r²SCAN+D3(BJ)-ATM run on WMoS3Te [R3m], Bi substituting for Te, substitution level 1/4 (remark: doubtful: the moment doesn't fit the electron count, so bands are partly filled on this k-mesh) finished: theoretical largest energy gap near the Fermi level = 0.287 eV, theoretical ε(lowest unoccupied) − ε(highest occupied) = 0.000 eV